First-principles data

Compound  Space group  Case  Method  Remark  Result
diamond cubic Si  Fd-3m  complex of the iron interstitial and the hydrogen interstitial (Fe_{i}–H_{i}), charge 0, spin 3/2, about Cs symmetry, nucleus: Si with 1 H at 1.58 Å, 3 Si at 2.32 to 2.39 Å and 1 Fe at 2.39 Å, 2.39 Å from the atom with the most spin  PBEsol on HSE06 geometries  -  Voronoi atomic spin population ρ 0.045 electrons
zincblende Si0.5Ge0.5  F-43m  germanium–silicon divacancy (V_{Ge}–V_{Si}), an ordered alloy, charge -3, spin 1/2, about C1 symmetry, nucleus: Si with 4 Ge at 2.41 to 2.45 Å, 5.57 Å from the atom with the most spin  DFT-HSE06  sensitive to the k-mesh  Voronoi atomic spin population ρ 0.035 electrons; net s-electron spin within the atom's projector augmented-wave sphere 0.004 electrons; p-projected spin magnetization within the atom's PAW sphere 0.013 electrons